Calculated properties

| compound | case | theory | remark | result |
|---|---|---|---|---|
| arsenic-substituted GaN in the wurtzite structure at an anion-site concentration of 4.17% | zero stress, Ga48N46As2 supercell, homogeneous polarization switching via the layered hexagonal phase | r2SCAN+rVV10 | this method missed its lab check; real films switch at far lower fields | intrinsic coercive field from the maximum slope of the switching path, forward 38.2 MV/cm; intrinsic Ec from the steepest slope of the path (backward) 38.1 MV/cm |
| α-cristobalite SiO2(101) surface with a single-silanol density of 4.9 nm⁻² | reaction O-Fe(iPr-amd)* + HCOOH → O-Fe(O2CH)* + HiPr-amd (co-reactant's ligand exchange; following O-H* + Fe(iPr-amd)2 → O-Fe(iPr-amd)* + HiPr-amd; the grafted Fe is bonded to one O and one OH of the surface; iPr-amd = N,N'-diisopropylacetamidinato), periodic surface cell, 1.63 nm² | transition-state theory on RPBE//r2SCAN+rVV10 | r2SCAN+rVV10 missed its lab check on barriers; a lower path may exist | common logarithm of the rate constant in s⁻¹ for the adsorbed reactant to cross the barrier at 100 °C 11.8; common logarithm of the rate constant in s⁻¹ for the adsorbed reactant to cross the barrier at 200 °C 12.1 |
| w-AlN | Zn_Al–Zn_Al complex, charge -1, spin 1/2, about Cs symmetry, nucleus: N with 3 Al at 1.85 to 1.88 Å and 1 Zn at 2.00 Å, 3.21 Å from the atom with the most spin, mean of 2 alike | PBEsol on HSE06 geometries | - | ¹⁴N isotropic hyperfine coupling constant 2.81 MHz; ¹⁴N anisotropic hyperfine constant b (A∥ = a + 2b) 3.37 MHz; ¹⁴N quadrupole coupling constant e²qQ/h 1.01 MHz; ∫(ρ↑ − ρ↓) dV over the atom's Voronoi cell 0.067 electrons |
| amorphous In-Ga oxide (In:Ga = 3:1) | O atom (bonded to 2 In and 1 Ga at 1.83 to 2.20 Å), defect-free, quenched sample 6 | r2SCAN | such values missed their lab check; a learned potential made the glass; the sign means little, as η is near 1 | ¹⁷O quadrupole coupling C_Q (eQV_zz/h) -3.49 MHz; ηQ 0.92 |